Crystal  Space group  Theory  Cell parameter a [Å]  c-axis lattice parameter [Å]  experimental value
AlB2-type NbB<sub>2</sub>  No. 191  B3LYP  3.104  3.362  a = 3.086 Å (hexagonal)